Computed values

| Compound | Space group | Case | Method | IP [eV] | expt. |
|---|---|---|---|---|---|
| alpha-SnO | P4/nmm | sheet, 4 layers | rev-vdW-DF2 | 4.45 | SnO (P4/nmm): ionisation energy = 4.65 eV (film, p-type, measured in air, photoelectron spectroscopy in air) |